DFT results

- ZrN(100) + 14.3 H/nm² (adsorbed on the bare surface), reaction H(g) → H(surface), 0.84 nm² cell: RPBE//r2SCAN+rVV10 (remark: not checked against measurements; a rebuilt layer, which a real surface needn't reach) cumulative average reaction energy up to this coverage, starting from zero -2.23 eV